DFT results

- 2H-SnS₂ in P3̄m1, no. 164, nitrogen incorporated on the sulfur sublattice (N_S), 1-in-18 replacement: HSE06@PBE calculated widest band gap in the vicinity of the Fermi level 1.710 eV, calculated energy gap between occupied and unoccupied states 1.710 eV [measured: undoped SnS2 (hexagonal, P-3m1): band gap = 2.3 eV]